First-principles data

## Zn4Ni2GeO8 [I4/mmm]
DFT-PBEsol results
volume per atom: 10 A^3/atom

## strontium chromite [P4/mmm]
r2SCAN+U results
volume per atom: 11 A^3/atom

## Sr2CdWO6 [R-3]
r2SCAN+rVV10 results
volume per atom: 14 A^3/atom

## Cu3FeO4 [Ibam]
DFT (r2SCAN) results
volume per atom: 11 A^3/atom